compound, case, functional, remark, result
"Si(110), with one H on each top Si atom", "C atom (in C5H3F6O2; bonded to 2 C and O) of reacted hexafluoroacetylacetone (enol) (turned into C5H3F6O2 (with H from the slab, on Si)), coverage 0.80 per nm²", PBEsol ΔSCF on r2SCAN+rVV10 geometries, "not checked against measurements; other products may be lower; less sure, as electrons probably drifted into a level that the hole pulls down", "ΔEB(C 1s) vs. C bonded to O and 2 C in Hhfac(g) (heavy-neighbor distances 1.31, 1.36 and 1.52 Å) -2.51 eV"
the fourth intermediate in the aqueous cleavage of the Si-N bond of Si(NH2)F2-N(SiH3)2 (a cluster model of silicon nitride) by H2F3⁻, "3 further explicit waters, etchant at 1 mol/L, associative path; at this point: adduct", B3LYP-D4/C-PCM, -, Si–N(leaving group) distance 1.992 Å